When the etch step (*Si)3Si(NH2) + HCl(g) → (*Si)2SiCl(NH2) + *SiH (HCl breaking the Si-Si back bond) on (111) surface of silicon with every outermost atom terminated by a single hydrogen atom (1.15 nm² cell) is calculated with transition-state theory on rev-vdW-DF2//r2SCAN+rVV10 (remark: r2SCAN+rVV10 missed its lab check on barriers; a lower path may exist), the log10 of the rate of crossing the barrier in s⁻¹ (from the gas at 1 Torr, per free site, 25 °C) is -17.4, the log10 of the rate of crossing the barrier in s⁻¹ (from the gas at 1 Torr, per free site, 250 °C) is -8.9, the log10 of the rate of crossing the barrier in s⁻¹ (from the gas at 1 Torr, per free site, 600 °C) is -4.3, the log10 of the rate constant of crossing the barrier in s⁻¹ (from the adsorbed state, 25 °C) is -12.7, the log10 of the rate constant of crossing the barrier in s⁻¹ (from the adsorbed state, 250 °C) is -1.8 and the log10 of the rate constant of crossing the barrier in s⁻¹ (from the adsorbed state, 600 °C) is 4.0.

We ran transition-state theory on HSE06-D3(BJ)//r2SCAN+rVV10 on the etch step (*O)3SiF + SF4(g) → (*O)2SiF2 + *OSF3 (SF4 breaking the Si-O back bond) on a-SiO₂ (4.1 OH/nm²) (at the Si that starts bonded to F at 1.58, O at 1.60, O at 1.61 and O at 1.63 Å, whose 1.60 Å bond breaks, 1.45 nm² cell) (remark: r2SCAN+rVV10 missed its lab check on barriers; one patch of a glass that a learned potential made; one site of one small amorphous model; the reference surface relaxed to a lower form; the surface is metastable, as it has a lower form) and found that its log10 of the rate of crossing the barrier in s⁻¹ (from the gas at 1 Torr, per free site, 25 °C) is -9.8, its log10 of the rate of crossing the barrier in s⁻¹ (from the gas at 1 Torr, per free site, 250 °C) is -5.3, its log10 of the rate of crossing the barrier in s⁻¹ (from the gas at 1 Torr, per free site, 600 °C) is -2.8, its log10 of the rate constant of crossing the barrier in s⁻¹ (from the adsorbed state, 25 °C) is -6.5, its log10 of the rate constant of crossing the barrier in s⁻¹ (from the adsorbed state, 250 °C) is 1.3 and its log10 of the rate constant of crossing the barrier in s⁻¹ (from the adsorbed state, 600 °C) is 5.4.